triclinic S<sub>5</sub>TaV (#2) / PET-OMAD-S (machine-learned potential) / minimum optical phonon frequency ω<sub>min</sub> at the Γ point (imaginary modes negative): 64.79 cm^-1
orthorhombic BaHf<sub>2</sub>O<sub>6</sub>Pb (#25), applied [001]–[010] shear of +2.25% / GGA-PBEsol / minimum optical phonon frequency ω<sub>min</sub> at the Γ point (imaginary modes negative): 36.41 cm^-1 / mean high-frequency relative permittivity: 5.329 / directionally averaged long-wavelength refractive index: 2.308
orthorhombic Cu<sub>3</sub>Mo<sub>13</sub> (#38) / MACE-MPA-0 (machine-learned potential) / minimum optical phonon frequency ω<sub>min</sub> at the Γ point (imaginary modes negative): 79.28 cm^-1
MnC18N5H16O4 (P-1), +4.5% strain along the [001] axis, no transverse cell relaxation / rVV10 / minimum optical phonon frequency ω<sub>min</sub> at the Γ point (imaginary modes negative): 31.38 cm^-1
tetragonal CoCuSn<sub>4</sub> (#97) / PET-OMat-S (machine-learned potential) / minimum optical phonon frequency ω<sub>min</sub> at the Γ point (imaginary modes negative): 80.49 cm^-1
trigonal Cd<sub>2</sub>Se<sub>2</sub>TeZn (#156) / Stillinger-Weber (force field) / minimum optical phonon frequency ω<sub>min</sub> at the Γ point (imaginary modes negative): 57.01 cm^-1
Nb2SSi (P63/mmc) / GGA-PBEsol / minimum optical phonon frequency ω<sub>min</sub> at the Γ point (imaginary modes negative): 90.77 cm^-1
tetragonal Cr<sub>4</sub>Mg (#87) / PET-OMat-S (machine-learned potential) / minimum optical phonon frequency ω<sub>min</sub> at the Γ point (imaginary modes negative): 162.9 cm^-1